First-principles data

We ran r2SCAN meta-GGA on Ni2TeSe (No. 38) and found that its absorption cross section per particle volume (C_abs/V) for a small sphere immersed in water, 400 to 700 nm is 24 μm²/μm³ and its absorption cross section per particle volume (C_abs/V) for a small sphere immersed in water, 700 to 1350 nm is 5.3 μm²/μm³.
We ran r2SCAN shifted to the HSE06 gap on TlNa2CsF6 (No. 146) and found that its direct optical absorption onset E_onset at 1 μm⁻¹ is 5.52 eV, its calculated onset energy in excess of the band gap Eg is 0.20 eV, its direct optical absorption onset E_onset at 10 μm⁻¹ is 6.11 eV, its optical absorption coefficient for vertical transitions at a wavelength of 589 nm is 0.00 per μm and its maximum theoretical PV efficiency for a 0.5-micrometer-thick absorber (direct absorption only) is 0.0 %.